Simulation summary

When a Ga atom (bonded to 5 O; to 4 O without the defect; 2.52 Å from the defect) at interstitial H (charge -1; as a hydroxyl; nearest metals Ga at 2.5 Å, Ga at 2.7 Å, In at 2.7 Å, Ga at 3.3 Å and Zn at 3.3 Å) in low-density amorphous InGaZnO4 (5.24 g/cm³) is calculated with r²SCAN (remark: not checked against measurements; a learned potential made the glass; metals trap two of the electrons, and in HSE06 such forms are almost never as stable as charge +1; includes a lasting rearrangement of the glass; without the cell's charged background, about 0.2 eV higher per unit of positive charge; with the core hole its sign may differ), the initial-state Ga 1s binding energy relative to the average for gallium in the defect-free film is -0.03 eV and the Ga 1s binding energy shift in the initial-state approximation, relative to the same atom without the defect is -0.47 eV.